DFT results

[r²SCAN] RbCuH2 [C2/c]: magnetic moment per atom = 0.0 Bohr magnetons per atom
[r2SCAN+rVV10] Cs3Tl3As2 [R-3m]: magnetic moment per atom = 0.3 Bohr magnetons per atom
[r2SCAN+rVV10] BaMgSbBr [P-3m1]: magnetic moment per atom = 0.0 Bohr magnetons per atom
[r2SCAN+rVV10] LuCoC2 [Amm2]: magnetic moment per atom = 0.0 Bohr magnetons per atom
[r2SCAN+rVV10] Na2NbWO5N [Pc]: magnetic moment per atom = 0.0 Bohr magnetons per atom
[r²SCAN] AuCrS4 [P2/m]: magnetic moment per atom = 0.0 Bohr magnetons per atom
[vdW-DF-cx] SrSeBr [P21/c]: magnetic moment per atom = 0.0 Bohr magnetons per atom
[r²SCAN] Sc4CS2 [Cmmm]: magnetic moment per atom = 0.0 Bohr magnetons per atom
[r2SCAN+rVV10] CdZr(BO3)2 [P312]: magnetic moment per atom = 0.0 Bohr magnetons per atom
[r²SCAN] KYPd2P2 [P63/mmc]: magnetic moment per atom = 0.0 Bohr magnetons per atom
[r²SCAN] LiNbN2 [Pnma]: magnetic moment per atom = 0.0 Bohr magnetons per atom
[r2SCAN+rVV10] NbO2(ClO2) [C2]: magnetic moment per atom = 0.0 Bohr magnetons per atom